bare tetragonal SrTiO3(001), TiO2-ended
functional: HSE06 ΔSCF on r²SCAN+rVV10 geometries
remark: its lab check passed, but had no case like this; the real surface's full reconstruction is left out; its calibration, in a metal, may not carry over
E_B(Sr 3d5/2) (interior site ~4 Å deep, E_vac = 0, calibrated to one experimental line): 137.60 eV
E_B(Ti 2p3/2) (interior site ~4 Å deep, E_vac = 0, calibrated to one experimental line): 462.35 eV